First-principles data

| formula | case | functional | remark | gallium-71 quadrupolar coupling C_Q [MHz] |
|---|---|---|---|---|
| amorphous InGaZnO4 (cooled at 3 K/ps) | Ga atom (bonded to 5 O; 3.94 Å from the defect) at an O vacancy (charge 0; the missing O was bonded to 1 In, 1 Ga and 2 Zn; nearest metals Ga at 1.6 Å, Zn at 1.9 Å, Zn at 2.5 Å, In at 2.5 Å and Ga at 3.5 Å) | LAK on r²SCAN geometries | such values missed their lab check; a learned potential made the glass | 18.7 |
| a-Ga-Zn-O (cation ratio Ga:Zn = 5:1) | Ga atom (bonded to 4 O; 3.49 Å from the defect) at an O vacancy holding one H (charge -1; as H on metal; the missing O was bonded to 3 Ga; nearest metals Ga at 1.6 Å, Ga at 1.8 Å, Ga at 2.1 Å, Ga at 3.4 Å and Ga at 3.4 Å) | HSE06 on r²SCAN geometries | such values missed their lab check; a learned potential made the glass; metals trap two of the electrons, and in HSE06 such forms are almost never as stable as charge +1 | 21.7 |
| amorphous In-Ga-Zn-O (In:Ga:Zn = 3:1:2) | Ga atom (bonded to 4 O; 2.29 Å from the defect) at an O vacancy (charge +2; the missing O was bonded to 1 In, 2 Ga and 1 Zn; nearest metals Zn at 2.0 Å, In at 2.1 Å, Ga at 2.2 Å, Ga at 2.3 Å and In at 3.7 Å) | HSE06 on r²SCAN geometries | such values missed their lab check; a learned potential made the glass; includes a lasting rearrangement of the glass | 30.7 |
| amorphous In-Ga-Zn oxide (In:Ga:Zn = 1:1:2) | Ga atom (bonded to 4 O; 2.37 Å from the defect) at interstitial H (charge -1; as a hydroxyl; nearest metals Ga at 2.4 Å, In at 2.7 Å, In at 2.8 Å, Zn at 3.0 Å and In at 3.0 Å) | HSE06 on r²SCAN geometries | such values missed their lab check; a learned potential made the glass; it may ionize in a larger cell; metals trap two of the electrons, and in HSE06 such forms are almost never as stable as charge +1; includes a lasting rearrangement of the glass | -17.6 |
| amorphous In-Ga oxide (In:Ga = 1:5) | Ga atom (bonded to 5 O; to 6 O without the defect; 2.47 Å from the defect) at interstitial H (charge -1; as a hydroxyl; nearest metals Ga at 2.5 Å, In at 2.5 Å, Ga at 2.5 Å, Ga at 2.8 Å and In at 2.9 Å) | LAK on r²SCAN geometries | such values missed their lab check; a learned potential made the glass; metals trap two of the electrons, and in HSE06 such forms are almost never as stable as charge +1; the sign means little, as η is near 1 | -26.3 |
| amorphous Ga2O3 | Ga atom (bonded to 4 O; 3.90 Å from the defect) at an O vacancy holding one H (charge -1; as H on metal; the missing O was bonded to 3 Ga; nearest metals Ga at 1.6 Å, Ga at 1.6 Å, Ga at 2.1 Å, Ga at 3.3 Å and Ga at 3.4 Å) | HSE06 on r²SCAN geometries | such values missed their lab check; a learned potential made the glass; metals trap two of the electrons, and in HSE06 such forms are almost never as stable as charge +1 | 34.6 |
| a-In-Ga-O (cation ratio In:Ga = 1:2) | Ga atom (bonded to 5 O; to 6 O without the defect; 2.46 Å from the defect) at an O vacancy (charge +2; the missing O was bonded to 2 In and 2 Ga; nearest metals In at 2.1 Å, Ga at 2.4 Å, Ga at 2.5 Å, In at 2.5 Å and Ga at 3.6 Å) | HSE06 on r²SCAN geometries | such values missed their lab check; a learned potential made the glass | 24.1 |
| amorphous In-Ga-Zn oxide (In:Ga:Zn = 1:2:1) | Ga atom (bonded to 4 O; 2.99 Å from the defect) at an O vacancy holding one H (charge +1; as H on metal; the missing O was bonded to 2 In and 1 Ga; nearest metals In at 2.0 Å, In at 2.1 Å, Ga at 3.0 Å, In at 3.3 Å and Zn at 3.3 Å) | LAK on r²SCAN geometries | such values missed their lab check; a learned potential made the glass | 45.9 |